Calculated properties

According to r2SCAN+rVV10, a Hf atom (in C8H18HfO2; bonded to 2 O, and to 3 O of the surface) of the adsorbed product of the step O-H* + O-Hf(OtBu)3* → (O)2Hf(OtBu)2* + tBuOH (earlier: Hf(OtBu)4 binds at O-H and loses OtBu as tBuOH) on hydroxylated monoclinic HfO2(-111), with 2.3 terminal OH and 2.3 bridging OH per nm² (coverage 0.76 per nm²) (remark: the product may have lower forms) has a shortest Hf–O bond length of 1.92 Å, a length of the longest hafnium–oxygen bond of 2.12 Å, a min. Hf-O bond length (to surface) of 1.92 Å, a distance from Hf to the farthest surface O atom bonded to it of 2.28 Å and a z coordinate relative to the highest non-hydrogen atom of the slab without adsorbate of 0.4 Å.